Formula, Case, Functional, Remark, NQCC C_Q for ¹⁷O [MHz], Electric-field-gradient (EFG) asymmetry η
"a-InGaZnO4 (low density, 5.53 g/cc)", "O atom (bonded to 2 Ga and 3 Zn at 1.86 to 2.35 Å), defect-free, quenched sample 3", r²SCAN, such values missed their lab check; a learned potential made the glass, 1.04, 0.59